## BN (F-43m), hydrogen interstitial, charge state 0, total spin 1/2, approximate point group C3v
DD-PBE0 on HSE06 geometries results
net spin magnetization summed over all B sites: 0.56 electrons
net spin magnetization summed over all H sites: 0.15 electrons
net spin magnetization summed over all N sites: 0.28 electrons